First-principles data

At the LAK with a full core hole on r2SCAN geometries level, an O atom (of a hydroxyl; neighbours Zn at 2.03 Å (which has 4 O), Zn at 2.07 Å (4 O), In at 2.33 Å (6 O); H at 0.965 Å; 0.97 Å from the defect) at interstitial H (charge +1; as a hydroxyl; nearest metals Zn at 2.6 Å, Zn at 2.6 Å, Zn at 2.7 Å, In at 2.9 Å and Ga at 3.1 Å) in a-InGaZnO4 (cooling rate 270 K/ps) (spectrum broadened by 1 eV, photon energies calibrated using the experimental ZnO peak) (remark: such values missed their lab check; a learned potential made the glass) shows an onset of the O K-edge absorption (where the cross-section reaches 0.25 Mb) of 532.92 eV, a centroid of the O K-edge absorption (over 528 to 548 eV) of 539.24 eV, a peak energy of the O K-edge absorption (1st of 3 peaks) of 536.3 eV, a peak energy of the O K-edge absorption (2nd of 3 peaks) of 541.2 eV and a peak energy of the O K-edge absorption (3rd of 3 peaks) of 544.9 eV.